one V atom on free-standing monolayer 1H-MoSe2 with O in place of one Se of the upper face / r²SCAN+rVV10 (remark: this method missed its lab check) / energy of the transition state for crossing the sheet, with the free atom as zero: -0.46 eV / energy at the through-sheet saddle point with respect to bulk vanadium: 4.46 eV / saddle-point energy for permeation through the sheet, relative to an adatom on the pristine sheet: 1.52 eV
one Sc adatom on free-standing monolayer h-BN with a Stone-Wales defect / rev-vdW-DF2 on r²SCAN+rVV10 geometries (remark: the same calculation in r2SCAN+rVV10 missed its lab check; the highest hop lies on one face, not in the crossing) / energy of the transition state for crossing the sheet, with the free atom as zero: -1.24 eV / saddle-point energy for permeation through the sheet, relative to an adatom on the pristine sheet: -0.71 eV
single Re atom on freestanding 1H-MoS2 monolayer with two adjacent S column vacancies (four S atoms missing) / rev-vdW-DF2 on r²SCAN+rVV10 geometries (remark: the same calculation in r2SCAN+rVV10 missed its lab check) / energy of the transition state for crossing the sheet, with the free atom as zero: -4.15 eV
one Pb atom on free-standing monolayer 1H-NbS2 with two S vacancies, one in each face and as close as they can be / r²SCAN+rVV10 on rev-vdW-DF2 geometries (remark: this method missed its lab check; noisy, as this method makes the sheet falsely magnetic) / energy of the transition state for crossing the sheet, with the free atom as zero: -1.42 eV / saddle-point energy for permeation through the sheet, relative to an adatom on the pristine sheet: 2.28 eV
one Cl atom on free-standing graphene with an O-substituted divacancy (4 rim atoms replaced) / RPBE-D3(0) on r²SCAN+rVV10 geometries (remark: r2SCAN+rVV10 missed the one such barrier measured; bonds of the sheet break open; partly strain, at r2SCAN+rVV10's lattice constant) / energy at the translocation transition state referenced to the gas-phase atom: 0.63 eV / energy at the penetration saddle point, ½ Cl2 reference: 1.93 eV / saddle-point energy for passage through the sheet, relative to the pristine-sheet adatom: 1.62 eV